Task: estimate the PBEsol result for Ru on Ti's site in TiSi2 (space group Fddd) (with a the shortest axis and c the longest) (remark: not checked against measurements).
Answer: formation energy relative to the most stable Ru site in the extreme Ti-rich limit, where a native defect has zero formation energy 0.00 eV, formation energy relative to the most stable Ru site in the extreme Si-rich limit, where a native defect has zero formation energy 0.00 eV and formation energy relative to the most stable Ru site, at the midpoint of the chemical potential range 0.00 eV